First-principles data

Formula; Symmetry; System; Method; Remark; Surface energy [J/m2]
tetragonal Ca2OSb2Sr2; #139; (001) face; r²SCAN+rVV10; -; 0.50
tetragonal InLa4; #87; (310) face; r2SCAN; -; 0.81
trigonal Al2NbTi3; #164; (0001) face; r2SCAN; -; 2.03
hexagonal GeMn3Ti2; #194; (11-20) face; r2SCAN; -; 1.71
orthorhombic Ni3Rh13; #38; (011) face; r2SCAN; -; 2.44
ZrSnF6; P2/c; (100) surface; r²SCAN+rVV10; -; 0.33
hexagonal Al3C5Zr3; #194; (0001) face; r2SCAN; -; 1.78
cubic CuMgP; #216; (311) face; r2SCAN; may be polar; 0.86
orthorhombic CHfTi2; #65; (100) face; r2SCAN; -; 1.98
Na3AlAs2; Ibam; (121) surface; r2SCAN; -; 0.41
tetragonal GeS4Zn2; #82; (101) face; r2SCAN; may be polar; 0.65
orthorhombic trinickel boride; #62; (010) face, spin-unpolarized; r2SCAN; -; 2.66
double perovskite Ba2MgMoO6; -; (110) face; r2SCAN; -; 1.10
orthorhombic Fe11VY; #44; (130) face; r2SCAN; -; 2.27
cubic Cs2I6Mo; #225; (210) face; r²SCAN+rVV10; -; 0.23
Sc2Pt; Pnma; (112) surface; r2SCAN; -; 1.44
monoclinic In2Te8Zn5; #3; (110) face; r²SCAN+rVV10; -; 0.53
cubic AlCo2Cr; #225; (210) face; r2SCAN; -; 2.68
orthorhombic Tc4UZr3; #47; (001) face; r2SCAN; -; 2.20
orthorhombic In4Li2Nd3; #38; (102) face; r2SCAN; -; 0.97
monoclinic Ag2O7P2Pd; #15; (110) face; r²SCAN+rVV10; -; 0.60
tetragonal Co4Fe3; #139; (105) face; r2SCAN; -; 2.84
tetragonal FeIr4; #87; (101) face; r2SCAN; -; 2.85
trigonal discandium carbide; #164; (01-12) face; r2SCAN; -; 1.26
monoclinic lithium metaplumbate; #15; (130) face; r2SCAN; -; 0.98
monoclinic FeMo4O15Sr5; #12; (001) face; r2SCAN; -; 1.18
cubic PtRh7; #225; (111) face; r2SCAN; -; 2.18
rhombohedral Ca2CuPd3; #166; (01-12) face; r2SCAN; -; 1.15
tetragonal B2V3; #127; (221) face; r2SCAN; -; 3.87
tetragonal In8Na; #139; (001) face; r2SCAN; -; 0.38
tetragonal Cs3Te22; #87; (103) face; r2SCAN; perhaps lowered by a distortion; 0.13
orthorhombic Al3Ni5; #65; (221) face, spin-unpolarized; r2SCAN; -; 1.95